Computed values

substitutional B at the C site near the interface between SiO2 and the polar faces of 4H-SiC, 3.8 Å deep in 4H-SiC, interface 1, Si-face (0001) 4H-SiC/SiO2
functional: HISS
remark: one site in one model; shallow levels aren't counted
equilibrium defect charge at EF − EV = 0, referenced to the 4H-SiC valence band: 1 e
equilibrium charge state at EF = EC in 4H-SiC: -1 e